First-principles data

| Formula | Space group | Case | Theory | Remark | Result |
|---|---|---|---|---|---|
| diamond-cubic Ge | Fd-3m | hydrogen interstitial adjacent to silicon at a substitutional site, net spin 0 μB at charge +1 and 1 μB at charge 0 | DD-r²SCAN | one charge is never the lowest (negative U); from an extrapolated curve; such barriers missed their lab check, and real ones can be far lower | classical barrier for electron capture at charge state +1 (configuration-coordinate diagram) 0.15 eV; non-radiative electron-capture barrier by Marcus theory, starting from charge state +1 0.07 eV; Marcus hole-capture barrier, q = 0 1.85 eV |
| SiH4* → SiH3* + H* on the Si-terminated CoSi2(111) surface with 1.8 PF3/nm² preadsorbed | - | 1.12 nm² cell | harmonic transition-state theory on rev-vdW-DF2 | this method missed its lab check on clean surfaces' barriers | log10(kf/s⁻¹) at 200 °C 6.7; log10(kf/s⁻¹) at 300 °C 7.7; log10(kf/s⁻¹) at 400 °C 8.3; log10 of the backward rate constant in site⁻¹ s⁻¹ at 300 °C and unit coverages 2.0; log₁₀ of the reaction probability per gas-surface collision at 300 °C, without blocking by the layer -3.9 |
| cyclo[CCHCHCHCH] adsorbed on Si-terminated MnP-type RhSi(011) (axes b < a < c) precovered with 12.6 Si per nm² | - | 1.58 nm² cell | rev-vdW-DF2 | the surface itself rearranges; the search may have missed a lower arrangement of the layer | d(C_ads–Si_surf), shortest 1.87 angstrom; max. C-C bond length (adsorbate) 1.50 angstrom; longest intra-adsorbate C-H bond length 1.10 angstrom |
| elementary step CHNC(CH3)NCH* → CHNC(CH3)NC* + H* at the Al/Ru-terminated (110) surface of RuAl | - | - | rev-vdW-DF2 | - | C-H bond length in the transition state (breaking bond) 1.32 angstrom; absolute value of the transition-state imaginary frequency, frozen slab 124 cm^-1; q_ads(TS), net Bader charge -1.33 e; ZPE(TS) − ZPE(reactant state) -0.11 eV |
| reaction of H3O⁺(aq) with the SnO2 model cluster SnF3-OSn(OH)3 that hydrolyzes the Sn–O bond | - | 3 further explicit waters, etchant at 1 mol/L, hydrolysis | ωB97M-V/SMD//B3LYP-D4 | this method missed its lab check; includes the metal's uptake of water; the metal may hold too few waters; forms with a further bridge, which can be much lower, were left out | E_elec(RC) rel. to isolated reactants -248.4 kJ mol⁻¹; electronic energy of the transition state relative to the separated reactants (Sn-O breaks and H transfer) -179.5 kJ/mol; E_elec(PC) rel. to isolated reactants -209.8 kJ mol⁻¹ |
| monoclinic ZrO2 | P21/c | Ni on Zr's site, charge 0, spin 1, about C1 symmetry, nucleus: O with 3 Zr at 2.03 to 2.18 Å, 4.52 Å from the atom with the most spin | DFT-HSE06 | a lower, rearranged state exists | ¹⁷O A-tensor eigenvalue of smallest magnitude -0.05 MHz; oxygen-17 hyperfine interaction tensor eigenvalue with the middle absolute value 0.10 MHz; principal component of A(¹⁷O) with the largest absolute value -7.64 MHz; A_iso^core(¹⁷O) 2.05 MHz |
| Ta5N6 | P63/mcm | oxygen interstitial, most stable site, O next to 3 Ta and 4 N | DFT-r2SCAN | the real crystal is probably full of vacancies, unlike this ideal one; rough, from a coarse k-mesh | defect relaxation volume 8.4 Å3 |
| aqueous conversion of [TiO(C2H6O2)(H2O)3]²⁺ (distorted octahedral, singlet, ligand bound by 2 alcohol OH, protonated at coordinated alcohol O ×2) to [TiO(C2H6O2)(H2O)4]²⁺ (octahedral, singlet, ligand bound by 1 alcohol OH, protonated at alcohol O and coordinated alcohol O) | - | balanced by liquid water; ligand, in any protonation state: ethylene glycol | r²SCAN-D4/SMD//B3LYP-D4 with no outer waters | not checked against measurements | standard Gibbs energy difference (products − reactants) at 25 °C 10.4 kJ mol⁻¹ |
| diamond cubic Si | - | tellurium at a substitutional site adjacent to arsenic at a substitutional site, net spin 1 μB at charge +2 and 0 μB at charge +1 | HISS + one-dimensional multiphonon theory with HSE06 coupling | it has rearranged away from the named sites; the pair isn't bound at some charges; one vibration describes it poorly; such values missed their lab check badly, and real capture can be far faster | hole capture cross section by direct multiphonon emission at room temperature for the defect in charge state +1 9.7e-17 cm² |
| zinc blende Ge0.5Si0.5 | - | substitutional rhodium impurity at the germanium site, ordered model, neutral, 1 unpaired electron | PBEsol (partly with r²SCAN force constants) + T-matrix | not checked against measurements; leaves out scattering by the defect's spin or reorientation; rough, as its electronic state depends on the k-points; the real, disordered material conducts heat much less well | lowest phonon resonance frequency (sharp or broad resonance) in the scattering phase shifts 1.6 THz |
| bilayer of SnSSe (S-Sn-Se from the bottom) on GaSe in AbbA AbC stacking | - | sites lettered from the bottom, anions in capitals, strained to a common lattice | optB86b-vdW | not checked against measurements; sensitive to the choice of valence shells | E_rel vs. AbbA BcA stacking 83.70 meV per unit cell; distance from the top atomic plane of the lower layer to the bottom atomic plane of the upper layer 3.738 angstrom |
| hydroxylated α-cristobalite SiO2(101) (single silanols, 4.9 OH/nm²) | - | reaction O-AsCl2* + H2O → O-AsCl(OH)* + HCl (co-reactant's ligand exchange; following O-H* + AsCl3 → O-AsCl2* + HCl; the grafted As is bonded to one O of the surface), 1.63 nm² cell | transition-state theory on HSE06-D3(BJ)//r²SCAN+rVV10 with a CCSD(T) cluster correction | r2SCAN+rVV10 missed its lab check on barriers; a higher saddle may lie on the way | log10(r/s⁻¹) per free site from the gas at 1 Torr and 100 °C -3.8; log10(r/s⁻¹) per free site from the gas at 1 Torr and 200 °C -2.6; log10(r/s⁻¹) per free site from the gas at 1 Torr and 300 °C -1.9; log10(r/s⁻¹) per free site from the gas at 1 Torr and 400 °C -1.3; log10 surface reaction rate constant (s⁻¹, from the adsorbed state, 100 °C) -2.4; log10 surface reaction rate constant (s⁻¹, from the adsorbed state, 200 °C) 0.6 |
| BP (space group F-43m) doped with 6.7×10²⁰ cm⁻³ C occupying 1.56% of the P sublattice | - | periodic array of neutral dopants, at the undoped r2SCAN lattice, no spin-orbit coupling | HSE06 on r²SCAN geometries | this method missed its lab check | rigid-band optical mass of the undoped host at the same hole density 0.398 m0; unscreened Drude plasma frequency of the pure host with equivalent rigid-band hole doping 1.52 eV |
| elementary step CH3CH* → CH2CH* + H* at the Si/Ti-terminated (0001) surface of Ti5Si3 | - | - | RPBE//rev-vdW-DF2 | not checked against measurements; the program warned about an electronic state | surface reaction energy ΔE, each adsorbate in its own cell -0.81 eV |
| BiSbTe3 | P2/m | substitutional silicon impurity at the bismuth site, an ordered alloy | r²SCAN+rVV10 | - | Bader charge of the Si atom in charge state +1 0.73 e; Bader charge of the Si atom in charge state -1 0.45 e |
| NH3 on Ir(211) in the presence of preadsorbed Cp (1.6 × 10¹⁴ cm⁻²) | - | 1.82 nm² cell | optB88-vdW//rev-vdW-DF2 | the same calculation in rev-vdW-DF2 missed its lab check on clean surfaces; the clean surface's cell may differ in width | change in adsorption energy relative to the clean surface (positive = weaker binding) 0.27 eV |
| non-crystalline In-Zn oxide of metal composition In:Zn = 1:1 | - | Zn atom (bonded to 4 O at 1.90 to 2.06 Å) (the highest in coupling of 3 such), defect-free, quenched sample 6 | DFT-r2SCAN | such values missed their lab check; a learned potential made the glass | C_Q (e²qQ/h) of ⁶⁷Zn 30.4 MHz; EFG asymmetry parameter η 0.55 |
| vacancy on the Si site near the SiO2-on-4H-SiC(1-100) interface | - | 1.0 Å into the 4H-SiC from interface 1, at a site bonded to 3 C + 1 O | DFT-r2SCAN | one site in one model; the defect moves or rebonds away from this site; includes a wider rearrangement of the stack; its rebonding leaves an atom further out short of a bond; not converged with the cell's size; the same calculation in HSE06 missed its lab check | effective correlation energy U_eff at charge state -1 1.57 eV; effective correlation energy U_eff at charge state -2 -0.17 eV |
| hydroxylated α-Al2O3(0001), with 15.3 bridging OH per nm² | - | Cl atom (in Cl4W; bonded to W; accepting 2 H bonds from O; one of 4 alike) of the adsorbed product of the step O-H* + WCl5 → O-WCl4* + HCl, coverage 0.73 per nm² | r²SCAN ΔSCF on r²SCAN+rVV10 geometries | not checked against measurements; the product may have lower forms | Cl 2p3/2 binding energy minus that of Cl bonded to H in gaseous HCl -4.07 eV; initial-state term of ΔEB(Cl 2p3/2) relative to Cl attached to H in HCl gas -1.53 eV; Cl 2p3/2 BE shift due to final-state effects, referenced to Cl bound to H in HCl vapor -2.54 eV |
| atomic H adsorbed on Ru(0001) precovered with 3.1 Me-amd per nm² | - | 1.59 nm² cell, Me-amd: N,N'-dimethylacetamidinate | RPBE//rev-vdW-DF2 | the same calculation in rev-vdW-DF2 missed its lab check on clean surfaces; the clean surface's cell may differ in width | change in adsorption energy relative to the clean surface (positive = weaker binding) 0.09 eV |
| rutile GeO2 | P42/mnm | substitutional fluorine impurity at the oxygen site adjacent to a substitutional arsenic impurity at the germanium site, charge +1, spin 1/2, about Cs symmetry, nucleus: O with 1 As at 1.78 Å and 2 Ge at 1.93 to 1.95 Å, 1.78 Å from the atom with the most spin | PBEsol on HSE06 geometries | this charge is never the stable one | ¹⁷O isotropic hyperfine coupling constant -27.3 MHz; ¹⁷O dipolar hyperfine coupling T (A∥ = a_iso + 2T) -5.31 MHz; ¹⁷O quadrupole coupling constant 8.15 MHz; Voronoi spin population of the atom 0.030 electrons |
| Mn/Rh(111) (single adatom) | - | - | transition-state theory on r²SCAN+rVV10 with PBEsol's prefactor | this method missed its lab check on barriers; the slab's magnetism may be an artefact | hop frequency per pathway in the easiest direction at 25 °C 2.7e+10 s⁻¹; hop frequency per pathway in the easiest direction at 100 °C 6.5e+10 s⁻¹ |
| SiFI3* dissociation to SiFI2* and I* on NiSi(010) with mixed Ni/Si termination (indexed with b < a < c) | - | - | rev-vdW-DF2 | this method missed its lab check; it probably has a faster way to split; no saddle, as the path falls straight to the products; a reactant or product has no intact minimum | E_max(proposed path) − E(gas-phase reactant) -1.36 eV |
| (-111) facet of monoclinic HfO2 hydroxylated to 2.3 terminal and 2.3 bridging OH sites per nm² | - | band of the O-H stretch of OH bonded to two Hf (one mode per cell) at the reacting site before the step O-MoF5* + H2O → O-MoF4(OH)* + HF (earlier: MoF6 binds at O-H and loses F as HF), 1.3 nm² cell | rev-vdW-DF2 | not checked against measurements; other bonds also changed, which the equation doesn't show | per-cell infrared absorption intensity for light polarized normal to the surface 35 km/mol |